Computed values

ordered Mg₀.₇₅Zn₀.₂₅Sc₂Se₄ [P2/m]
functional: r²SCAN+rVV10
calculated energy band gap: 0.99 eV

M-type HoTaO₄
functional: DFT-HSE06
remark: 4f moments left out
net magnetic moment μ: 0.00 μB/atom

AgAl5Se5S3 [P-43m], interstitial H
functional: the study of a defect (r²SCAN, against HSE06's band edges)
defect formation energy (DFE) with E_F at the center of the band gap, under defect-favoring growth conditions: 1.63 eV

Pd9Zn8Si2 [P4/mmm]
functional: DFT-r2SCAN
calculated energy band gap: 0.00 eV

Ga2SiS2 [P-3m1]
functional: the study of doping limits (r²SCAN+rVV10, against HSE06's band edges)
Fermi-level limit for hole doping, measured upward from the top of the valence band: -0.64 eV
depth of the n-type pinning level below the bottom of the conduction band: -0.13 eV

Ta₃V₆Hg₂B₁₆ [R-3m]
functional: DFT-r2SCAN
average volume per atom: 9.4 Å3/atom

La₃Mg₃HfTaO₁₂ [Ia-3]
functional: DFT-r2SCAN
net magnetic moment μ: 0.00 μB/atom

NiF₃ [R-3]
functional: r²SCAN+U
net magnetic moment μ: 0.25 μB/atom

Y₃GaN₂ [P6₃/mmc]
functional: DFT-r2SCAN
average volume per atom: 18.0 Å3/atom

Cr₂N [Pbcn]
functional: DFT-r2SCAN
theoretical density: 6.26 g/cm³
E_hull (compound itself excluded from the hull): 127 meV/atom
cohesive energy of the solid: 4.37 eV/atom
density of states at the Fermi level: 0.15 per eV per atom
experiment: Cr2N (P-31m): density 6.51 g/cm³ (X-ray density); Cr2N (hexagonal, P-31m): cohesive energy 4.78 eV per atom (atomization enthalpy at 298 K, thermochemical cycle)

Ba₄CuNiTi₂O₁₂ [Cm]
functional: DFT-r2SCAN
bulk modulus B: 114 GPa

Bi₂O(SeO₃)(SeO₄) [P-1], (010) surface
functional: HSE06, as a correction to r²SCAN+rVV10
remark: about 0.7 eV less on a face of like energy
E_vac − E_VBM (HSE06): 8.27 eV
EA (HSE06, most stable surface): 3.83 eV

Zr₇Nb₂N₁₀ [P6₃/mmc], (0001) surface
functional: DFT-PBEsol
work function φ: 6.67 eV

W₄BeB₄ [Cmcm]
functional: DFT-r2SCAN
formation energy from the elements: -0.32 eV/atom

Sr2AuAl7 [P-4m2]
functional: DFT-r2SCAN
formation energy from the elements: -0.36 eV/atom

Ca9Ir [P-3m1]
functional: DFT-r2SCAN
remark: the magnetic order is undecided
max. atomic moment: 0.04 μB
μ_0M_s: 0.02 T
Fermi-level spin polarization magnitude: 12 %

Ba₂Al₂Se₅ [Pbca]
functional: DFT-HSE06
calculated direct band gap: 3.42 eV
calculated E_gap with SO coupling: 3.36 eV

Na₃As [Fm-3m]
functional: DFT-HSE06
calculated direct band gap: 0.93 eV
calculated E_gap with SO coupling: 0.84 eV

BeSi₄O₉ [C2]
functional: DFT-r2SCAN
theoretical density: 2.65 g/cm³
E_hull (compound itself excluded from the hull): 21 meV/atom
cohesive energy of the solid: 6.40 eV/atom

Ru₃Al [P6₃/mmc], (11-20) surface
functional: DFT-r2SCAN
work function φ: 4.38 eV

TiWO₅ [Cc]
functional: DFT-r2SCAN
theoretical density: 5.03 g/cm³
E_hull (compound itself excluded from the hull): 103 meV/atom
cohesive energy of the solid: 6.48 eV/atom

Na₂TlInSeS₃ [R3m]
functional: DFT-r2SCAN
theoretical density: 5.02 g/cm³
E_hull (compound itself excluded from the hull): 27 meV/atom
cohesive energy of the solid: 3.13 eV/atom

Zr3Si4Se [I-4m2]
functional: DFT-r2SCAN
area-averaged γ of the equilibrium crystal shape (ECS): 0.59 J/m²
fractional area of the dominant set of symmetry-equivalent faces on the Wulff polyhedron: 74 %
flatness of the equilibrium crystal shape: 5.79
elongation ratio of the Wulff shape: 1
Wulff crystal sphericity: 0.58
formation energy at a particle size of 5 nm: -0.800 eV/atom

Ag₇Ga₈MoTe₄S₁₂ [P1]
functional: DFT-r2SCAN
max. atomic moment: 2.76 μB
μ_0M_s: 0.00 T
magnetic energy difference ΔE = E_other − E_FM (lowest-energy other order): -32 meV per magnetic atom